Simulation summary

crystal  theory  remark  energy of the doublet relative to the quartet [kJ/mol]
gaseous Ir(CH3O)2F4  ωB97M-V//ωB97X-D3(BJ)  the doublet is spin-contaminated, so the true gap may be twice this; strong spin-orbit coupling is left out  21.6
gaseous Co(CH3N(CH3)NH)Cl  PBE0-D3(BJ)//ωB97X-D3(BJ)  -  32.5